ordered Zr0.75Ti0.25O2 (P-43m) by LDA -> computed band gap E_g 3.33 eV
HfS2Se4Zr2 (P3m1) by HSE06+D3(BJ) -> computed direct gap E_g,dir 1.622 eV